## clean (100) surface of TiN, N atom (in C2H6N; bonded to 2 C, and to Ti of the surface) of the adsorbed product of the step HfCp(NMe2)3 → Hf(C5H5)(NMe2)2* + NMe2*, coverage 0.86 per nm²
r2SCAN ΔSCF on r2SCAN+rVV10 geometries results
remark: not checked against measurements; the program warned about the relaxation's electronic state; the product may have lower forms
initial-state part of the N 1s shift (relative to N bonded to 2 C and Hf in gaseous HfCp(NMe2)3, after adding the adsorbate-free surface's work function): -0.31 eV

## β-Si3N4 (0001) with surface densities of 6.0 nm⁻² for NH2 and 6.0 nm⁻² for NH, surface N atom (bonded to 2 H and Si, and to F of the adsorbate; donating an H bond to F; level with the adsorbate-free surface's top heavy atom) beside reacted ClF3 (split into ClF2 (with no bond to the surface) and F (on N)), coverage 0.67 per nm²
r2SCAN ΔSCF on r2SCAN+rVV10 geometries results
remark: its lab check passed, but had no case like this; other products may be lower
initial-state contribution to the N 1s core-level shift relative to the substrate peak: 5.24 eV

## alpha-alumina, Cl_O–N_O center, charge +2, atom: N with 1 Cl at 1.80 Å and 4 Al at 1.98 to 2.23 Å, part of the defect
r2SCAN ΔSCF results
remark: such values missed their lab check
initial-state term of ΔEB(N 1s) (reference: N on the O site, defect charge -1): 6.09 eV

## pristine ruthenium (0001) substrate, N atom (bonded to 2 C and Zr) of intact adsorbed Zr(NMe2)4, coverage 0.99 per nm²
r2SCAN ΔSCF on r2SCAN+rVV10 geometries results
remark: not checked against measurements
initial-state part of the N 1s shift (relative to N bonded to 2 C and Zr in gaseous Zr(NMe2)4, after adding the adsorbate-free surface's work function): 1.72 eV

## Al0.25Ga0.75N with Si3N4 films on its polar faces, N atom (bonded to 3 Si at 1.61 to 1.73 Å; 3.4 Å from the defect's centre; 5.6 Å into the amorphous Si3N4 from the interface at the N face (000-1) of Al0.25Ga0.75N) at an N vacancy (charge 0; spin moment 1 μB; 3.4 Å into the amorphous Si3N4 from the interface at the metal face (0001) of Al0.25Ga0.75N) in a stack
PBEsol ΔSCF on HSE06 geometries results
remark: atoms' shifts narrowly missed their lab check; one small model of the interface; includes this model's interface dipole
nitrogen 1s chemical shift excluding final-state screening, referred to the average photoemission line inside the Al0.25Ga0.75N without the defect: -1.10 eV
contribution of final-state effects to the nitrogen 1s XPS peak shift from the mean position inside the Al0.25Ga0.75N without the defect: 0.94 eV

## pristine copper (111) substrate, N atom (bonded to 2 C and Si, and to Cu of the surface) of intact adsorbed SiMe3(NMe2), coverage 1.14 per nm²
r2SCAN ΔSCF on r2SCAN+rVV10 geometries results
remark: not checked against measurements
ΔBE_initial(N 1s) vs. N bonded to 2 C and Si in Me3SiNMe2(g), with Φ of the adsorbate-free surface added: 2.43 eV

## Ir(111)-(2×2)-O (θ = 1/4, fcc sites), N atom (bonded to 2 C and Zr; N-C 1.45 Å, N-Zr 2.11 Å) of intact adsorbed ZrCp(NMe2)3, coverage 0.98 per nm²
r2SCAN ΔSCF on r2SCAN+rVV10 geometries results
remark: not checked against measurements
initial-state part of the N 1s shift (relative to N bonded to 2 C and Zr in gaseous ZrCp(NMe2)3, after adding the adsorbate-free surface's work function): 1.77 eV